DFT results

DFT-r2SCAN predicts that Al at the coincidence interface of Mo(110) with N-terminated TiN(111) (one solute atom per 0.98 nm², matched at 14:13 surface cells, rotated by 0.8°, TiN strained by 0.2% and -2.7%) (remark: this method missed its lab check; an idealized interface, with no sites tried inside the TiN; the fracture surfaces are metastable) has an effect of solute on work of separation, per solute atom, Rice-Wang (positive = cohesion-enhancing, negative = embrittling), TiN-side fracture surface carrying the solute of -1.57 eV and a ΔW_sep/A, solute on the TiN fracture surface of -0.26 J/m^2. vdW-DF2 gives O2 adsorbed on bare Ta(110) (coverage 0.81 per nm², reacted: split into 2 × O (on Ta), 1 O-O bond opened) (remark: the same calculation in r2SCAN+rVV10 missed its lab check) an E_ads for reactive adsorption from the gas phase (negative if exothermic) of -10.12 eV. HSE06 on r2SCAN+rVV10 geometries gives anatase TiO₂ with 1 Ti replaced by Hf in a supercell of 8 formula units (epitaxial (001) film, 0% in-plane biaxial strain, P4̄2m symmetry) (remark: not checked against measurements) a calculated electronic band gap of 3.69 eV. LC-ωPBE-D3(BJ)/SMD//B3LYP-D4 gives Y–O bond cleavage in YF₂(H₂O)-OY(OH)₂(H₂O) (a cluster model of Y₂O₃) by H₂O₂ in aqueous solution with the reagent's O–O bond left intact (with 3 more explicit water molecules and 1 mol dm⁻³ etchant, entering group attaches to the metal first, not the most favourable route found) (remark: this method missed its lab check; the metal has fewer neighbors than in many solids, so may react far more easily than its film; the metal may hold too few waters; ωB97M-V's barriers on metals are below measured ones; forms with a further bridge, which can be much lower, were left out) a Gibbs free energy barrier at 25 °C (largest rise from the reactants or any preceding minimum) of 38.1 kJ/mol. transition-state theory on optB88-vdW//r2SCAN+rVV10 predicts that trimethylamine adsorbed on clean (110) facet of W (1.13 nm² surface unit cell, gas-phase pressure of 10 Pa) (remark: not checked against measurements) has a log10(θ) at adsorption-desorption equilibrium for the intact molecule, 250 °C, reactions ignored of -1.3. HSEsol gives F on O's site next to N on O's site in monoclinic ZrO2 (P21/c) (in its lowest form at each charge) (remark: not checked against measurements) a minimum principal component of the elastic dipole tensor for q = 0 (positive = expansive) of 0.3 eV, an intermediate principal elastic dipole component, charge 0 (sign convention: positive = expansive) of 2.4 eV and a P1 in the 0 charge state (elastic dipole principal values ordered P1 ≥ P2 ≥ P3, positive for dilatation of the crystal) of 5.3 eV. RPBE//rev-vdW-DF2 predicts that the elementary step MoO(OH)I₂* + * → MoO₂I₂* + H* on Mo(321) (remark: this method puts whole depositions too far uphill; a bond is so stretched that an adsorbate may be little more than its pieces) has a reaction energy with each species adsorbed separately of -0.56 eV. ωB97X-D3(BJ) gives gaseous WF6(NHMe2)⁻ (doublet, in loosely held pieces, anion of: (dimethylamine)hexafluorotungsten) a q_Hirshfeld(W) of 0.70 e, a minimum Hirshfeld atomic charge q(F) of -0.29 e, a maximum Hirshfeld partial charge among the F atoms of -0.22 e, a Hirshfeld spin population on the W atom of 0.78, a lowest Hirshfeld spin population among the fluorine atoms of 0.00 and a maximum Hirshfeld atomic spin population for F of 0.06. ωB97X-D3(BJ) gives gaseous Co(OH)⁻ (quartet, anion of: hydroxocobalt) a zero-point energy EZP of 0.308 eV. PBEsol (partly with r2SCAN force constants) + T-matrix and Boltzmann transport gives Zn_C in 4H-SiC (P6₃mc) (4H phase, defect on the C h site, charge state -1, 1 unpaired spin, without free-carrier scattering, orientationally averaged) (remark: the same calculation in r2SCAN missed its lab check on dopants that give free carriers; the defect's scattering is probably a little low; leaves out scattering by the defect's spin or reorientation; rough, as its electronic state depends on the k-points; sensitive to a small gap between the defect's levels) a defect concentration for a 10% reduction in lattice thermal conductivity at 300 K of 7.6e+17 cm^-3 and a defect concentration for a 50% reduction in lattice thermal conductivity at 300 K of 1.8e+19 cm^-3. DFT-HSE06 predicts that Cu3Au-type ZrIr₃ (remark: not checked against measurements) has a G/A (ballistic) across (001) of 0.797 ×10¹⁵ S/m², a G/A (ballistic) across (110) of 0.784 ×10¹⁵ S/m², a G/A (ballistic) across (111) of 0.808 ×10¹⁵ S/m² and a ⟨G/A⟩ in the ballistic limit, averaged over all plane normals of 0.797 ×10¹⁵ S/m². r2SCAN+rVV10 predicts that a surface Ru atom (bonded to H and 9 Ru; level with the adsorbate-free surface's top heavy atom) beside reacted SiMe3(OEt) (split into C4H11OSi (on Ru) and CH3 (on Ru)) on bare Ru(0001) (coverage 0.99 per nm²) (remark: other products may be lower) has a bond distance R(Ru–H) of 2.05 Å, a shortest Ru-Ru bond distance of 2.57 Å and a longest Ru–Ru bond of 2.73 Å. DFT-HSE06 predicts that Ga_Al in YAG (Y₃Al₅O₁₂) (Wyckoff position 24d, coordinated by 4 O at an average distance of 1.77 Å) (remark: this charge state isn't settled) has a shortest Ga–O separation, defect charge 0 of 1.84 Å and a magnitude of the Ga displacement from its lattice site for defect charge 0 of 0.00 Å. rev-vdW-DF2//r2SCAN+rVV10 gives the reaction C4H12NOSi* + H* → C4H13NOSi at a full inhibitor layer of bis(dimethylamino)dimethylsilane (bound by SiMe2(NMe2)2 + H* → SiC4H12N* + C2H7N; 2.0 per nm²) on β-Si3N4(0001) with 6.0 OH and 6.0 NH per nm² (1.50 nm² cell) (remark: r2SCAN+rVV10 missed its lab check on layers' densities and losses; the products lie above the transition state; the slab has a lower form) a barrier height of 2.47 eV. HSE06-D3(BJ)//r2SCAN+rVV10 predicts that bis(cyclopentadienyl)dimethylhafnium adsorbed on a full inhibitor layer of (dimethylamino)trimethylsilane (bound by SiMe3(NMe2) + H* → SiC3H9* + C2H7N; 2.5 per nm²), less one molecule per cell, on a-HfO₂ slab with 6.7 surface OH per nm² (cell footprint 1.19 nm²) (remark: not checked against measurements; one patch of a glass that a learned potential made) has a molecular ΔE_ads (negative for binding) of -1.28 eV. scalar-relativistic ωB97M-V gives a neutral In atom interacting with a neutral Ta atom in vacuum (lowest-energy spin-unrestricted solution found) (remark: unlike r2SCAN's) a net number of unpaired spins at a separation of 0.45 Å of 0.00, a net number of unpaired spins at a separation of 0.5 Å of 0.00, a net number of unpaired spins at a separation of 1 Å of 2, a net number of unpaired spins at a separation of 1.6 Å of 2, a net number of unpaired spins at a separation of 1.8 Å of 0.00 and a net number of unpaired spins at a separation of 2 Å of 0.00. ωB97M-V//ωB97X-D3(BJ) gives the reaction Ru(O₂CH)₂(g) → Ru(O₂CH)(g) + O₂CH(g) (remark: not checked against measurements) a bond dissociation energy D_0 of 4.49 eV. r2SCAN+rVV10 on rescaled rev-vdW-DF2 geometries gives Br_Si in IrSi(011) (Si termination, depth 4.5 Å) (shortest axis b, longest axis c) (remark: the same calculation in rev-vdW-DF2 missed its lab check on pure metals; a whole plane shifted sideways, so it may depend on the slab's size) a Br-for-Si substitutional energy with μ(Br) = E(HBr, gas) − ½E(H₂, gas) and μ(Si) = E(solid Si) per atom of 4.17 eV. DFT-HSE06 gives a vacancy of Se beside a vacancy of Se in the same plane in free-standing monolayer GeSe (puckered) (remark: such values missed their lab check) a charge-state transition level (+2/+1) referenced to the VBM of -0.27 eV, a charge-state transition level (+2/+1) under the CBM of 2.18 eV, a vacuum-referenced (+2/+1) charge transition level of -5.39 eV, a charge-state transition level (-1/-2) referenced to the VBM of 1.66 eV, a charge-state transition level (-1/-2) under the CBM of 0.25 eV and a vacuum-referenced (-1/-2) charge transition level of -3.45 eV. ωB97M-V/SMD//B3LYP-D4 predicts that the breaking of the Si-N bond by OH⁻(aq) in SiN_x modeled as the cluster Si(NH₂)F₂-NHSiH₃ (3 additional explicit H₂O, etchant at 1 mol L⁻¹, associative reaction path) (remark: this method missed its lab check; ωB97M-V's Si-N barriers are far below those from measured etch rates) has a Gibbs free energy barrier at 25 °C (largest rise from the reactants or any preceding minimum) of 52.2 kJ/mol and a base-10 logarithm of the per-bond Eyring rate in s⁻¹ at 25 °C and an etchant concentration of 1 mol L⁻¹ of 3.6. r2SCAN+rVV10 on r2SCAN geometries gives (111) cleavage with In replacing Al atoms at the fracture plane in Al (Fm3̄m) (In areal density 3.63 nm⁻², i.e. 1 per 4 in-plane primitive cells, uncharged cell, interlayer spacing 2.30 Å at the cut) (remark: not checked against measurements) a change in the work of rigid separation from the pure host value, per indium atom of -0.61 eV, a peak cohesive stress in unrelaxed cleavage, approximated by the stress at r2SCAN's peak-stress opening of 11.0 GPa and an estimated change in peak cohesive stress (σ_max − σ_max,pure)/σ_max,pure at the r2SCAN peak-traction opening of -21.5 %. r2SCAN-D4/SMD//B3LYP-D4 gives neutral aqueous hydrolysis of Zr(OH)₂F–OZr(OH)₃ (a cluster mimicking ZrO₂) at the Zr–O bond (+3 explicit H2O, pure H2O, hydrolysis) (remark: this method missed its lab check; the change with temperature is unreliable; the metal has fewer neighbors than in many solids, so may react far more easily than its film; the metal may hold too few waters; ωB97M-V's barriers on metals are below measured ones; forms with a further bridge, which can be much lower, were left out) a log10 k (Eyring, per bond, k in s⁻¹, 80 °C, pure water) of 5.5 and a log10 k (Eyring, per bond, k in s⁻¹, 160 °C, pure water) of 6.7. DFT-r2SCAN gives C solute at the Σ9(114)[11̄0] STGB in fcc Ir (1 solute atom per 1.25 nm²) (remark: only its sign was checked against measurements; the parted cell's thin grains changed as it relaxed) a change in Griffith work of interfacial separation per solute atom (Rice-Wang, negative if embrittling), solute at the energetically preferred site on either fracture surface of -0.79 eV and a Δ(2γ_int), solute at its most stable site on either fracture surface of -0.10 J/m^2. DD-PBE0 predicts that O interstitial in 4:2:3 (In:Ga:Zn) amorphous In-Ga-Zn oxide (at a site where it rests at charge 0 as a peroxide ion, with O bonded to In at 2.12 Å, In at 2.20 Å, In at 2.55 Å, and O bonded to Zn at 1.94 Å, In at 2.18 Å, Ga at 2.23 Å) (remark: a learned potential made the glass; not checked against measurements, and a related check on crystals missed; a single hole may be bound too weakly; one site in one model; includes a lasting rearrangement of the glass) has a charge-state transition level (0/-1) under the CBM of 0.74 eV, a charge-state transition level (-1/-2) under the CBM of 1.64 eV, an acceptor ionization energy (0/-1) of 2.48 eV and a charge-state transition level (-1/-2) referenced to the VBM of 1.58 eV.